Calculated properties

Crystal	Space group	Case	Method	Remark	Result
Aurivillius-phase Ta2Bi2SrO9	Cmc2_1, No. 36	Mg incorporated on the Bi sublattice	r²SCAN	this charge state isn't settled	net atomic charge of Mg from Bader analysis, defect charge state +3 1.77 e
BiSbTe3	P2/m, No. 10	Mg incorporated on the Sb sublattice, ordered alloy	r2SCAN+rVV10	-	net atomic charge of Mg from Bader analysis, defect charge state -1 1.61 e